Relaxed structures from a DFT study of these cases:
- bulk tetragonal (P4mm) PbZr0.5Ti0.5O3; ordered alloy, stress-free
- bulk bcc V; stress-free
- a shorted capacitor of tetragonal (P4mm) PbZr0.5Ti0.5O3 (001) between V(001) electrodes; 16 cation planes thick, ending in (Zr,Ti)O2 below and PbO above, ordered alloy, bcc V strained to fit the film, single domain

They can include metastable forms, forms that only their symmetry keeps from distorting, and reference structures, such as a clean host or a free molecule. Many lattices were held, and may come from another functional. Learned potentials proposed many of the starting structures, and made any amorphous part.

A periodic stack of film and electrode (48 O, 16 Pb, 8 Ti, 24 V and 8 Zr atoms), relaxed in r2SCAN+rVV10 with its third lattice vector free, with forces of up to 0.16 eV/Å left:
104
Lattice="5.6398 0 0 0 5.6398 0 1.4099 1.4099 44.7919" pbc="T T T"
O 1.431 1.525 1.414
O 4.359 1.539 1.428
O 1.448 4.268 1.401
O 4.345 4.251 1.414
Zr 2.906 0.086 1.78
Ti 0.111 2.931 1.813
O 0.153 2.973 3.557
O 2.973 0.153 3.75
Pb 0.153 0.153 4.168
Pb 2.973 2.973 4.168
O 1.514 1.611 5.701
O 4.431 1.611 5.7
O 1.514 4.334 5.703
O 4.431 4.334 5.701
Ti 5.792 2.973 6.104
Zr 2.973 5.792 6.056
O 5.792 2.973 7.848
O 2.973 5.792 8.029
Pb 2.973 2.973 8.451
Pb 5.792 5.792 8.451
O 1.514 1.611 9.984
O 4.431 1.611 9.984
O 1.514 4.334 9.983
O 4.431 4.334 9.984
Zr 2.973 5.792 10.338
Ti 5.792 2.973 10.387
O 5.792 2.973 12.13
O 2.973 5.792 12.31
Pb 2.973 2.973 12.732
Pb 5.792 5.792 12.732
O 1.514 1.611 14.265
O 4.431 1.611 14.265
O 1.514 4.334 14.265
O 4.431 4.334 14.265
Zr 2.973 5.792 14.619
Ti 5.792 2.973 14.668
O 5.792 2.973 16.412
O 2.973 5.792 16.591
Pb 2.973 2.973 17.013
Pb 5.792 5.792 17.013
O 1.514 1.611 18.546
O 4.431 1.611 18.546
O 1.514 4.334 18.545
O 4.431 4.334 18.546
Ti 5.792 2.973 18.947
Zr 2.973 5.792 18.901
O 5.792 2.973 20.692
O 2.973 5.792 20.873
Pb 2.973 2.973 21.288
Pb 5.792 5.792 21.288
O 1.514 1.611 22.82
O 4.431 1.611 22.809
O 1.514 4.334 22.829
O 4.431 4.334 22.82
Ti 5.792 2.973 23.215
Zr 2.973 5.792 23.187
O 5.802 2.982 24.961
O 3.05 5.869 25.158
Pb 3.064 3.034 25.528
Pb 5.854 5.884 25.528
O 1.602 1.682 27.042
O 1.6 4.42 26.983
O 4.502 4.422 27.042
O 4.505 1.685 27.075
Ti 5.887 3.067 27.422
Zr 3.054 5.874 27.472
O 6.008 3.188 29.191
Pb 2.923 3.075 29.614
Pb 5.895 5.743 29.614
O 3.247 6.067 29.574
V 3.432 6.252 31.513
V 6.397 3.577 32.054
V 3.548 3.285 32.224
V 6.104 6.368 32.224
V 2.203 5.023 33.529
V 2.199 2.115 33.641
V 4.935 5.018 33.641
V 5.003 2.184 33.691
V 3.691 3.681 35.181
V 6.519 3.699 35.187
V 6.501 6.51 35.181
V 3.657 6.477 35.292
V 2.378 2.378 36.814
V 5.207 2.387 36.819
V 2.38 5.2 36.811
V 5.197 5.198 36.814
V 3.921 3.921 38.355
V 6.736 3.916 38.378
V 3.912 6.732 38.442
V 6.741 6.741 38.355
V 2.659 2.705 39.935
V 5.506 2.686 39.932
V 5.525 5.479 39.935
V 2.648 5.468 39.951
O 5.629 2.81 41.833
O 2.706 2.786 41.852
O 2.73 5.55 41.856
O 5.606 5.526 41.852
Zr 4.182 1.362 42.306
Ti 1.358 4.178 42.282
O 7.012 4.192 44.055
O 4.311 1.491 44.264
Pb 1.467 1.546 44.67
Pb 4.366 4.287 44.67

A periodic stack of film and electrode (48 O, 16 Pb, 8 Ti, 24 V and 8 Zr atoms), relaxed in r2SCAN+rVV10 with its third lattice vector free, with forces of up to 0.16 eV/Å left:
104
Lattice="5.6398 0 0 0 5.6398 0 1.4099 1.4099 43.8174" pbc="T T T"
O 1.47 4.29 1.229
O 1.502 1.608 1.523
O 4.428 4.322 1.523
Zr 2.886 0.066 1.828
O 4.377 1.558 1.827
Ti 5.7 2.88 1.932
O 0.218 3.038 3.684
O 2.752 5.572 3.769
Pb 2.803 2.844 4.097
Pb 5.664 5.623 4.097
O 1.389 1.486 5.736
O 4.306 1.486 5.694
O 4.306 4.209 5.736
O 1.389 4.209 5.824
Zr 2.847 5.667 6.016
Ti 5.667 2.847 6.093
O 5.667 2.847 7.873
O 2.847 5.667 8.019
Pb 2.847 2.847 8.339
Pb 5.667 5.667 8.339
O 1.389 1.486 9.963
O 4.306 1.486 9.967
O 1.389 4.209 9.961
O 4.306 4.209 9.963
Zr 2.847 5.667 10.223
Ti 5.667 2.847 10.306
O 5.667 2.847 12.085
O 2.847 5.667 12.24
Pb 2.847 2.847 12.561
Pb 5.667 5.667 12.561
O 1.389 1.486 14.182
O 4.306 1.486 14.182
O 1.389 4.209 14.182
O 4.306 4.209 14.182
Zr 2.847 5.667 14.438
Ti 5.667 2.847 14.525
O 5.667 2.847 16.304
O 2.847 5.667 16.457
Pb 2.847 2.847 16.779
Pb 5.667 5.667 16.779
O 1.389 1.486 18.399
O 4.306 1.486 18.399
O 1.389 4.209 18.399
O 4.306 4.209 18.399
Ti 5.667 2.847 18.742
Zr 2.847 5.667 18.653
O 5.667 2.847 20.52
O 2.847 5.667 20.671
Pb 2.847 2.847 20.994
Pb 5.667 5.667 20.994
O 1.389 1.486 22.612
O 4.306 1.486 22.613
O 1.389 4.209 22.611
O 4.306 4.209 22.612
Zr 2.847 5.667 22.862
Ti 5.667 2.847 22.959
O 5.667 2.847 24.736
O 2.847 5.667 24.88
Pb 2.847 2.847 25.213
Pb 5.667 5.667 25.213
O 1.385 1.493 26.835
O 4.306 1.486 26.814
O 1.378 4.198 26.85
O 4.312 4.205 26.835
Zr 2.835 5.655 27.06
Ti 5.653 2.833 27.18
O 5.64 2.82 28.987
O 2.896 5.716 29.057
Pb 2.777 2.745 29.449
Pb 5.565 5.597 29.449
O 1.353 1.444 31.112
O 4.255 1.435 31.12
O 1.344 4.164 31.111
O 4.264 4.173 31.112
Zr 2.794 5.613 31.247
Ti 5.62 2.8 31.262
V 1.359 1.41 33.163
V 4.228 1.408 33.164
V 1.359 4.178 33.165
V 4.23 4.179 33.163
V 2.784 5.604 34.545
V 5.607 2.788 34.603
V 2.79 2.788 34.747
V 5.608 5.61 34.747
V 1.369 1.362 36.231
V 4.182 4.189 36.231
V 4.183 1.363 36.251
V 1.366 4.186 36.253
V 2.752 2.752 37.834
V 5.572 5.572 37.834
V 5.569 2.749 37.874
V 2.747 5.567 37.875
V 4.124 1.304 39.297
V 1.305 4.125 39.298
V 1.313 1.311 39.459
V 4.131 4.133 39.459
V 2.686 2.683 41.039
V 5.494 2.674 40.999
V 5.503 5.505 41.039
V 2.668 5.488 41.077
O 6.887 4.067 41.343
O 4.101 6.921 41.34
Pb 4.121 4.16 43.367
Pb 6.98 6.941 43.367
